Calculated properties

r2SCAN+rVV10 predicts that Sc2Te3 (R-3c, no. 167) has a heat of formation of -1.4 eV per atom. hybrid DFT (HSE06) predicts that O6SnTeZn (Pbcn, no. 60) has a heat of formation of -1.3 eV per atom. DFT (r2SCAN) gives Au7Bi4CoSb12 (R-3, no. 148) a heat of formation of 0.0 eV per atom. DFT (r2SCAN) gives B3Fe (Pmm2, no. 25) a heat of formation of -0.1 eV per atom. DFT (r2SCAN) predicts that SbSm2Sn (R-3m, no. 166) has a heat of formation of -1.0 eV per atom. hybrid DFT (HSE06) predicts that Cu2Ni2SnZn3 (P63/mmc, no. 194) has a heat of formation of -0.1 eV per atom. DFT (r2SCAN) predicts that B4ReU (P-6, no. 174) has a heat of formation of -0.4 eV per atom. r2SCAN+rVV10 gives O16Ti5W2 (C2/m, no. 12) a heat of formation of -3.0 eV per atom. hybrid DFT (HSE06) gives AgAl5S4Se4 (F-43m, no. 216) a heat of formation of -0.9 eV per atom. r2SCAN+rVV10 gives RaSn12Te13 (R-3, no. 148) a heat of formation of -0.4 eV per atom. DFT (PBEsol) predicts that Ti3WC4 (P63/mmc) has a heat of formation of -0.8 eV per atom. DFT (r2SCAN) predicts that SnSO4 (Pnma) has a heat of formation of -1.5 eV per atom. In experiments on it, the formation enthalpy is -887 kJ/mol (298.15 K). r2SCAN+rVV10 gives Ag2BaS4Si (I-42m, no. 121) a heat of formation of -1.1 eV per atom. hybrid DFT (HSE06) predicts that Ga5Al4SbAs8 (Imm2) has a heat of formation of -0.5 eV per atom. r2SCAN+rVV10 predicts that As2K2NiTa (P-4m2, no. 115) has a heat of formation of -0.5 eV per atom. DFT (r2SCAN) gives CaCu9In2 (P4/mbm, no. 127) a heat of formation of -0.1 eV per atom.